Calculated properties

Crystal & Space group & System & Functional & Remark & Heat of formation [eV atom⁻¹] & observed \\
\hline
monoclinic Ni$_{3}$CoSi$_{4}$ & P2$_{1}$/m, monoclinic & - & PBE & - & -0.5 & - \\
monoclinic YLaO$_{3}$ & C2/m, monoclinic & - & PBEsol & - & -3.5 & - \\
monoclinic GeSb$_{2}$SeTe$_{3}$ & Cm, monoclinic & 2D slab, 1-layer slab & rev-vdW-DF2 & - & -0.1 & - \\
tetragonal Bi$_{2}$O$_{2}$S & I4/mmm, tetragonal & - & PBE+D3 & - & -1.0 & - \\
HfSi2C3 & Cmc21 & - & PBEsol & - & -0.2 & - \\
W2SSe3 & C2/m & sheet, 1 layer & LDA & doubtful: it includes the strain energy of another functional's geometry & -0.7 & - \\
orthorhombic Au$_{2}$O$_{3}$ & Fdd2, orthorhombic & - & PBE+D4 & doubtful: it includes the strain energy of another functional's geometry & -0.1 & formation enthalpy -12.98 kJ/mol (298 K) \\
monoclinic ZrHf$_{2}$S$_{3}$Se$_{3}$ & Cm, monoclinic & 2D slab, 1-layer slab & r2SCAN & doubtful: it includes the strain energy of another functional's geometry & -1.7 & - \\
tetragonal CuCoBa$_{4}$Hg$_{2}$O$_{8}$ & I4/mmm, tetragonal & - & PBEsol & - & -1.7 & - \\
hexagonal LiNa$_{2}$Sb & P6$_{3}$mc, hexagonal & - & MACE-MPA-0+D3(BJ) (machine-learned potential) & - & -0.5 & - \\
Sn4PbS3Te2 & R3m & - & PBEsol & doubtful: it includes the strain energy of another functional's geometry & -0.4 & - \\
tetragonal WTaHf$_{6}$C$_{8}$ & I4/mmm, tetragonal & - & PBEsol & - & -0.8 & - \\
trigonal Ti$_{3}$SnO$_{8}$ & P3m1, trigonal & - & MS2 & doubtful: it includes the strain energy of another functional's geometry & -2.6 & - \\
SnPt2S6 & C2/m & - & r²SCAN+D3(BJ) & - & -0.5 & - \\
monoclinic Hg$_{7}$Se$_{2}$Te$_{5}$ & Cm, monoclinic & - & SCAN & doubtful: it includes the strain energy of another functional's geometry & -0.2 & - \\
hexagonal Si$_{3}$As$_{3}$N & P6$_{3}$/m, hexagonal & - & revTPSS & doubtful: it includes the strain energy of another functional's geometry & 0.0 & - \\